Within HSE06, CmHfTaO6 (P-1, triclinic) is found to have a calculated least direct gap of 5.24 eV.
Lu4Ni3O9 (C2/m, monoclinic) was studied in HSE06, where its calculated least direct gap equals 3.58 eV.
Within HSE06, BeCO3 (Ama2) is found to have a calculated least direct gap of 8.06 eV, a density of 2.21 g/cm³ and an energy above competing phases of 12 meV/atom.
Within HSE06, BaSi2S5 (C2, monoclinic) is found to have a calculated least direct gap of 3.63 eV.
CsZn2InF6 (Fm-3m, cubic) was studied in HSE06, where its calculated least direct gap equals 4.95 eV, its density equals 5.52 g/cm³ and its energy above competing phases equals 76 meV/atom.
CsLiCd3Te4 (R3m, rhombohedral) was studied in HSE06, where its calculated least direct gap equals 1.71 eV.
Ba3Sb2 (P-3m1, trigonal) was studied in GGA-PBE, where its calculated least direct gap equals 0.64 eV.
Within HSE06, TeBr2 (P21/c) is found to have a calculated least direct gap of 1.74 eV.